Calculated properties

Within LAK on r2SCAN geometries, an O atom (bonded to 3 Ga at 1.82 to 2.06 Å) in amorphous Ga-Zn oxide (Ga:Zn = 5:1) (defect-free, quenched sample 3) (remark: such values missed their lab check; a learned potential made the glass) is found to have a ¹⁷O NMR quadrupolar coupling parameter C_Q of 5.19 MHz. An O atom (bonded to 1 In, 1 Ga and 1 Zn; 3.08 Å from the defect) at an O vacancy (charge +2; the missing O was bonded to 2 In and 1 Ga; nearest metals Ga at 2.3 Å, In at 2.5 Å, Zn at 2.6 Å, In at 2.9 Å and Zn at 3.2 Å) in a-InGaZnO4 cooled at a rate of 3 × 10¹² K/s was studied in HSE06 on r2SCAN geometries (remark: such values missed their lab check; a learned potential made the glass; includes a lasting rearrangement of the glass), where its ¹⁷O NMR quadrupolar coupling parameter C_Q equals 4.28 MHz. An O atom (bonded to 2 In and 1 Zn; 3.36 Å from the defect) at interstitial H (charge -1; as H on metal; nearest metals Zn at 1.6 Å, In at 2.0 Å, Zn at 2.4 Å, Zn at 2.7 Å and Zn at 3.1 Å) in In-Zn-O in the amorphous phase (In:Zn at. ratio 1:1) was studied in LAK on r2SCAN geometries (remark: such values missed their lab check; a learned potential made the glass; usually not the lowest form at this charge; includes a lasting rearrangement of the glass), where its ¹⁷O NMR quadrupolar coupling parameter C_Q equals 5.00 MHz. Within r²SCAN, an O atom (bonded to 2 In and 1 Ga; 3.77 Å from the defect) at interstitial H (charge +1; as a hydroxyl; nearest metals In at 2.5 Å, In at 2.5 Å, In at 2.7 Å, Zn at 3.0 Å and In at 3.3 Å) in amorphous In-Ga-Zn oxide (In:Ga:Zn = 2:1:2) (remark: such values missed their lab check; a learned potential made the glass) is found to have a ¹⁷O NMR quadrupolar coupling parameter C_Q of 4.64 MHz and an EFG asymmetry parameter η of 0.51. Within HSE06 on r2SCAN geometries, an O atom (bonded to 3 In; 1.67 Å from the defect) at interstitial H (charge +1; as a hydroxyl; nearest metals In at 2.3 Å, In at 2.6 Å, In at 2.7 Å, In at 2.7 Å and Ga at 3.0 Å) in In-Ga-O in the amorphous phase (In:Ga at. ratio 2:1) (remark: such values missed their lab check; a learned potential made the glass) is found to have a ¹⁷O NMR quadrupolar coupling parameter C_Q of 4.75 MHz. An O atom (bonded to 1 In, 1 Ga and 2 Zn; 2.81 Å from the defect) at an O vacancy (charge 0; the missing O was bonded to 1 In and 2 Zn; nearest metals Zn at 1.6 Å, Zn at 1.6 Å, In at 2.1 Å, Zn at 2.8 Å and In at 3.0 Å) in a-InGaZnO (In:Ga:Zn = 1:1:2) was studied in HSE06 on r2SCAN geometries (remark: such values missed their lab check; a learned potential made the glass; the sign means little, as η is near 1), where its ¹⁷O NMR quadrupolar coupling parameter C_Q equals -3.56 MHz. Within LAK on r2SCAN geometries, an O atom (bonded to 4 Zn; 2.95 Å from the defect) at an O vacancy holding one H (charge -1; as H on metal; the missing O was bonded to 2 In and 2 Zn; nearest metals Zn at 1.9 Å, In at 1.9 Å, Zn at 2.1 Å, In at 2.4 Å and Zn at 2.7 Å) in amorphous In-Zn oxide (In:Zn = 1:3) (remark: such values missed their lab check; a learned potential made the glass; it may ionize in a larger cell; metals trap two of the electrons, and in HSE06 such forms are almost never as stable as charge +1) is found to have a ¹⁷O NMR quadrupolar coupling parameter C_Q of 2.45 MHz. An O atom (bonded to 3 In and 1 Zn at 2.04 to 2.24 Å) in In-Zn-O in the amorphous phase (In:Zn at. ratio 5:1) (quenched sample no. 5, free of defects) was studied in r2SCAN with semicore states (remark: such values missed their lab check; a learned potential made the glass), where its ¹⁷O NMR quadrupolar coupling parameter C_Q equals 3.22 MHz. Within LAK on r2SCAN geometries, an O atom (bonded to 1 In, 1 Ga and 2 Zn; 3.31 Å from the defect) at interstitial H (charge +1; as a hydroxyl; nearest metals Ga at 2.6 Å, Zn at 2.6 Å, In at 2.7 Å, In at 2.7 Å and In at 2.7 Å) in a-InGaZnO (In:Ga:Zn = 2:3:1) (remark: such values missed their lab check; a learned potential made the glass; the structure isn't a minimum in HSE06; includes a lasting rearrangement of the glass) is found to have a ¹⁷O NMR quadrupolar coupling parameter C_Q of -4.23 MHz. An O atom (bonded to 1 Ga and 2 Zn; 2.35 Å from the defect) at interstitial H (charge +1; as a hydroxyl; nearest metals Ga at 2.5 Å, Zn at 2.6 Å, Zn at 2.7 Å, Ga at 2.8 Å and Zn at 3.0 Å) in Ga-Zn-O in the amorphous phase (Ga:Zn at. ratio 1:2) was studied in HSE06 on r2SCAN geometries (remark: such values missed their lab check; a learned potential made the glass; includes a lasting rearrangement of the glass; the sign means little, as η is near 1), where its ¹⁷O NMR quadrupolar coupling parameter C_Q equals -4.09 MHz. Within LAK on r2SCAN geometries, an O atom (bonded to 2 In and 1 Zn at 1.96 to 2.06 Å) in amorphous In-Zn oxide (In:Zn = 1:2) (defect-free, quenched sample 5) (remark: such values missed their lab check; a learned potential made the glass) is found to have a ¹⁷O NMR quadrupolar coupling parameter C_Q of 3.92 MHz. Within r²SCAN, an O atom (of a hydroxyl; neighbours In at 2.15 Å (which has 6 O), In at 2.25 Å (6 O), In at 2.27 Å (6 O); H at 0.992 Å; 0.99 Å from the defect) at interstitial H (charge +1; as a hydroxyl; nearest metals In at 2.6 Å, In at 2.6 Å, In at 2.6 Å, In at 2.7 Å and In at 2.8 Å) in amorphous In2O3 (a-In2O3) (remark: such values missed their lab check; a learned potential made the glass) is found to have a ¹⁷O NMR quadrupolar coupling parameter C_Q of -4.80 MHz and an EFG asymmetry parameter η of 0.83.